We ran PBEsol on a Mo_Nb center in tetragonal NbTaMgO6 [P-42_1m, tetragonal] (1 of 4 replaced) and found that its ΔE_sub is 3.18 eV.
We ran PBE+D3(BJ) on a Sc_W center in trigonal ordered W0.5Mo0.5STe [P3m1, trigonal] (1 of 4 replaced) and found that its ΔE_sub is -1.00 eV.